* MgCd2ZnSe4 (P1): r2SCAN volume 27 Å³ per atom
* Zr2Al3 (Fdd2), -1% equibiaxial strain in (001): EAM (force field) (remark: doubtful: it relaxed to a cell whose proportions differ from the given one's by over 8%) volume 20 Å³ per atom
* FeCoAl (P6_3/mmc): PBEsol volume 12 Å³ per atom
* Cd3Sn3S4Se2 (C2/m): PBEsol volume 23 Å³ per atom